La4N3S (space group R-3m) by r²SCAN -> atomic volume 20.2 Å³ per atom